First-principles data

Q: What does DFT-r2SCAN give for hexagonal Zr2NiAs2 [P63/mmc, hexagonal]?
A: The plasma energy is 2.3 eV, the root mean square Fermi speed is 0.48 ×10⁶ m/s, the states of both spins at Fermi level is 0.16 per eV per atom, the electron phonon coupling lambda is 0.18, the transport electron phonon coupling is 0.19 and the phonon energy below which half of the transport coupling lies is 16 meV.

Q: What does r2SCAN+rVV10 give for tetragonal CaLa2Te4 [I-42d, tetragonal]?
A: The mean on site force constant (Ca) is 46 N/m, the mean on site force constant (La) is 87 N/m and the mean on site force constant (Te) is 76 N/m.

Q: What does DFT-r2SCAN give for rhombohedral Cd4ZnO5 [R3m, rhombohedral]?
A: The energy above hull is 110 meV/atom, the cohesive energy is 3.22 eV/atom and the density is 6.44 g/cm³.

Q: What does r2SCAN+rVV10 give for rhombohedral Zn3Al2Te6 [R3, rhombohedral] (remark: without LO-TO splitting)?
A: The highest zone-center phonon is 318 cm-1.